{"compound": "monoclinic ZrO2", "space_group": "P2_1/c, no. 14", "system": "(V_O–La_Zr) defect complex, charge -2, spin 1/2, on the O site with 3 Zr at a mean 2.09 Å, about C1 symmetry, nucleus: Zr with 6 O at 2.16 to 2.46 Å, with the most spin", "method": "HSE06", "remark": "hardly checked against measurements for such a metal; much of the isotropic part may be the PAW potential's error; the isotropic part is numerically unsure by about 3 MHz; the orbital term is left out, and may be large; the isotropic part lacks core polarization", "isotropic ⁹¹Zr HFCC [MHz]": -25.2}
{"compound": "ZrHfO4", "space_group": "Pc, no. 7", "system": "(Al_Hf–Al_Hf) defect complex, polar orthorhombic phase, Hf and Zr in alternate (001) planes, charge -1, spin 1/2, about C1 symmetry, nucleus: Zr with 7 O at 2.03 to 2.33 Å, 2.22 Å from the atom with the most spin", "method": "DD-PBE0 on HSE06 geometries", "remark": "this charge is never the stable one; the isotropic part is numerically unsure by about 3 MHz; the isotropic part lacks core polarization", "isotropic ⁹¹Zr HFCC [MHz]": 5.22}